Na2S3 in Fdd2 | PET-OMat-S (machine-learned potential) | energy of formation: -0.67 eV/atom; vs experiment: Na2S3 (phase not stated): formation enthalpy = -103.4 kcal/mol, or -0.8968 eV/atom (298 K)
rhombohedral Ba2MgN6C6O6 in R-3 | HSE06 | energy of formation: -1.27 eV/atom
Ti6WMoC4 in R3m | r²SCAN | energy of formation: -0.62 eV/atom
Au2Ga2Se3Te in C2 | SOGGA | energy of formation: -0.23 eV/atom
cubic MgScAg2 in Fm-3m | r2SCAN-L | energy of formation: -0.22 eV/atom
tetragonal PtCdAg2 in P4mm | MACE-MPA-0 (machine-learned potential) | energy of formation: -0.10 eV/atom
rhombohedral Hg3S2Se in R3m | r²SCAN | energy of formation: -0.23 eV/atom
tetragonal BaLaRuO4 in I4mm | optB88-vdW (remark: doubtful: it includes the strain energy of another functional's geometry) | energy of formation: -2.62 eV/atom
tetragonal SrAg2Au2 in I4/mmm | r2SCAN+rVV10 (remark: doubtful: it includes the strain energy of another functional's geometry) | energy of formation: -0.39 eV/atom
tetragonal ordered Ta0.5Nb0.5CoSi0.75Ge0.25 in I-42m | r²SCAN | energy of formation: -0.60 eV/atom
Sn2Pt2S6TeSe in Cm | PBEsol (remark: doubtful: it includes the strain energy of another functional's geometry) | energy of formation: -0.42 eV/atom
cubic potassium tetrahydrogallate (KGaH4) in F-43m | HSE06 | energy of formation: -0.18 eV/atom
tetragonal titanium nitride iodide (TiNI) in P4/nmm | r2SCAN+D3(BJ) | energy of formation: -1.30 eV/atom
orthorhombic sulfurous anhydride (SO2) in Ima2 | r²SCAN | energy of formation: -1.07 eV/atom
orthorhombic Mg4SnS5 in Immm | PET-OMAD-S (machine-learned potential) | energy of formation: -1.24 eV/atom
hexagonal HfIrGe in P-6m2 | vdW-DF-cx | energy of formation: -0.81 eV/atom
rhombohedral Mo3PtSe8 in R-3 | HSE06 | energy of formation: -0.32 eV/atom
trigonal Hf3ZrCN3 in P3m1 | r²SCAN | energy of formation: -1.64 eV/atom
orthorhombic Hf2MoTiN2 in Amm2 | PET-MAD-S 1.6 (machine-learned potential) | energy of formation: -1.22 eV/atom
Pb3MgSnTe5 in R3m | PBEsol | energy of formation: -0.44 eV/atom
VPd2Au in P4/mmm | rSCAN (remark: doubtful: it includes the strain energy of another functional's geometry) | energy of formation: -0.21 eV/atom
tetragonal Cs2CdO2 in I4/mmm | HSE06 | energy of formation: -1.03 eV/atom
tetragonal SrZn2P2 in I4/mmm | HSE06 | energy of formation: -0.70 eV/atom
Pt4AlGa3 in Im-3m | vdW-DF3-opt2 | energy of formation: -0.56 eV/atom